Computed values

At the DFT (PBEsol) level, V_C (q = 0) in Lu5Ge3C in P63/mcm (36-atom cell, chemical potentials of the pure elements) shows a defect formation energy of -0.53 eV. At the DFT-LDA level, the (001) surface of K2NiF4-type Ca2SiO4 in I4/mmm (17.4 Å film) shows a CBM depth below vacuum of 1.13 eV. According to rMS-RPBEl, BaMg2AuSi in I4mm has a near-Fermi-level density of states (DOS, window half-width ≈ 0.2 eV) of 0.390 states/eV per atom. At the DFT (PBEsol) level, ScLiHfSe4 in Imma shows a formation energy per atom of -1.46 eV/atom. At the DFT-LDA level, V_Ru (q = 0) (14-fold site) in Ru3CuAl4 in Pmmm (32-atom cell, chemical potentials of the pure elements) (remark: doubtful: it includes the strain energy of another functional's geometry) shows a defect formation energy of 2.00 eV. At the r2SCAN+rVV10 level, Ge_P in MgHgSn2P4 in I-4 (1 out of 16) shows a theoretical largest gap near EF of 0.617 eV and a theoretical energy gap between occupied and unoccupied states of 0.000 eV. According to HSE12s, a neutral Rh-on-In antisite in Ti3IrRhIn3 in P-6 (24-atom cell) has a near-Fermi-level density of states (DOS, window half-width ≈ 0.4 eV) of 0.423 states/eV per atom. According to DFT (PBEsol), a neutral Al vacancy (site 4 of 4) in In2GaAl4P7 in Cm (28-atom cell, from the pure elements) has a defect formation energy of 4.86 eV. According to r2SCAN meta-GGA, the (100) surface of SrMnRhGe2 in I-4m2 (6.2 Å film) has a near-Fermi-level density of states (DOS, window half-width ≈ 0.2 eV) of 0.464 states/eV per atom, an electron spin polarization in an energy window around EF of 3.56 % and a largest local spin magnetic moment μ_spin of 3.696 μ_B. According to HSE06 hybrid DFT, Hf_K in KNbO3 in Pm (1 out of 6) has a substitutional energy of 0.63 eV. At the r2SCAN meta-GGA level, MnRh5Cu2 in I4/mmm shows a near-Fermi-level density of states (DOS, window half-width ≈ 0.2 eV) of 1.102 states/eV per atom, an electron spin polarization in an energy window around EF of 40.06 % and a largest local spin magnetic moment μ_spin of 3.708 μ_B. At the r2SCAN meta-GGA level, Sr2Si2S5O in I4/mmm shows a V/N of 18.4 Å³ per atom. According to rev-vdW-DF2, Hf_i (q = 0) in Hf4ZrS9Se in P3m1 (60-atom cell, chemical potentials of the pure elements) (remark: doubtful: it includes the strain energy of another functional's geometry) has a defect formation energy of -1.34 eV. According to r2SCAN+D3(BJ), a 2D form of ScPS4 in P-1 (1L) has a hole effective mass (harmonic mean over directions) of 1.779 m0. According to DFT (PBEsol), the Nb3N2(10-11) surface in R-3c (t_film = 8.7 Å) has an E_vac − EF of 3.35 eV. At the WC level, Cd_Ti in rhombohedral BaTiO3 in R3m (1 out of 7) (remark: doubtful: it includes the strain energy of another functional's geometry) shows a substitutional energy of 9.50 eV. At the rev-vdW-DF2 level, a neutral H interstitial in Ca2Rh3As in R-3m (24-atom cell) shows a near-Fermi-level density of states (DOS, window half-width ≈ 0.4 eV) of 0.521 states/eV per atom. At the DFT (PBEsol) level, Cu2GeTe3 in Cm shows a near-Fermi-level density of states (DOS, window half-width ≈ 0.4 eV) of 0.233 states/eV per atom. According to r2SCAN meta-GGA, V_Fe (q = 0) in CuMnFe4O8 in F-43m (28-atom host supercell) has a near-Fermi-level density of states (DOS, window half-width ≈ 0.4 eV) of 0.376 states/eV per atom, an electron spin polarization in an energy window around EF of 89.96 %, a total spin magnetic moment of the cell of 40 μ_B and a largest local spin magnetic moment μ_spin of 4.048 μ_B. According to r2SCAN meta-GGA, V_Se (q = 0) (site 4 of 4) in KCr5Se8 in C2/m (28-atom host supercell) has a theoretical energy gap between occupied and unoccupied states of 0.000 eV. According to DFT-LDA, the Sc5SiS4(110) surface in I4/m (t_film = 5.8 Å) has a near-Fermi-level density of states (DOS, window half-width ≈ 0.2 eV) of 0.482 states/eV per atom. At the DFT (PBEsol) level, U2O2Te in I4/mmm (remark: doubtful) shows a near-Fermi-level density of states (DOS, window half-width ≈ 0.4 eV) of 1.833 states/eV per atom and an electron spin polarization in an energy window around EF of 89.88 %. According to DFT (PBEsol), Hf substituting for Sc (16-fold site) in Sc3Pt7Si4 in P-1 (1 in 6) has a near-Fermi-level density of states (DOS, window half-width ≈ 0.4 eV) of 0.488 states/eV per atom. According to HSE03, a neutral Ni vacancy in Ba2NiO4 in I4/mmm (35-atom cell) has a total spin magnetic moment of the cell of 4 μ_B and a largest local spin magnetic moment μ_spin of 0.856 μ_B.